Q: What does HSE06 give for a Mo_Zn center in wurtzite zinc oxide [P63mc, no. 186] (charge +2, spin 1, about C3v symmetry, nucleus: Mo with 5 O at 1.91 to 2.19 Å, part of the defect and with the most spin)?
A: The local spin population from Voronoi analysis is 1.624 electrons, the s-orbital spin population in the atom's PAW sphere is 0.006 electrons, the atomic p spin population ρp (PAW sphere) is -0.004 electrons, the d-orbital spin population in the atom's PAW sphere is 1.481 electrons and the f-electron spin density integrated over the atomic PAW sphere is 0.002 electrons.